When F on O's site next to N on O's site in monoclinic ZrO2 (P21/c) (charge -1, spin 1/2, on the O site with 4 Zr at a mean 2.21 Å and the O site with 3 Zr at a mean 2.09 Å, about C1 symmetry, nucleus: Zr with 6 O at 2.10 to 2.30 Å and 1 F at 2.18 Å, with the most spin) is calculated with DFT-HSE06 (remark: hardly checked against measurements for such a metal; much of the isotropic part may be the PAW potential's error; the isotropic part is numerically unsure by about 3 MHz; the orbital term is left out, and may be large; the isotropic part lacks core polarization), the ⁹¹Zr Fermi contact term A_iso is 52.3 MHz.